{"compound": "α-cristobalite SiO2(101) with a single-silanol surface concentration of 4.9 × 10¹⁴ cm⁻²", "system": "reaction O-WF5* + MeOH → O-WF4(OMe)* + HF (co-reactant's ligand exchange; following O-H* + WF6 → O-WF5* + HF; the grafted W is bonded to one O of the surface), lateral cell size 1.63 nm²", "method": "transition-state theory on rev-vdW-DF2//r²SCAN+rVV10", "remark": "r2SCAN+rVV10 missed its lab check on barriers", "lg(r/s⁻¹) per vacant site for reaction from the gas phase at 100 °C and 1 Torr": -1.8, "lg(r/s⁻¹) per vacant site for reaction from the gas phase at 200 °C and 1 Torr": -1.6, "lg(r/s⁻¹) per vacant site for reaction from the gas phase at 300 °C and 1 Torr": -1.4, "lg(r/s⁻¹) per vacant site for reaction from the gas phase at 400 °C and 1 Torr": -1.2, "decadic logarithm of the unimolecular rate constant (s⁻¹) for reaction of the adsorbed complex at 100 °C": -0.9, "decadic logarithm of the unimolecular rate constant (s⁻¹) for reaction of the adsorbed complex at 200 °C": 1.4}